Simulation summary

compound & system & method & effective coordination number of europium & average bond length of Eu [Å] & effective coordination number of hafnium & average bond length of Hf [Å] & effective coordination number of zirconium & average bond length of Zr [Å] \\
\hline
antipolar orthorhombic (Pbca) Hf0.5Zr0.5O2 with Eu on 12.5% of the cation sites and compensating vacancies on 3.12% of the O sites & stress-free, one quasi-random Hf14Zr14Eu4O62 cell & r²SCAN+rVV10 & 6.8 & 2.328 & 6.6 & 2.126 & 6.6 & 2.144 \\